Calculated properties

Formula; Space group; System; Functional; Remark; Donor level (1+/0) above E_v [eV]; Donor level (1+/0) below E_c [eV]; Transition level (0/2-) above E_v [eV]; Transition level (0/2-) below E_c [eV]
La₃ZnGaSe₇; P6₃, no. 173; Zr incorporated on the La sublattice; r2SCAN+rVV10 with HSE06 band edges; further charges may be stable; 1.50; 0.96; 1.95; 0.50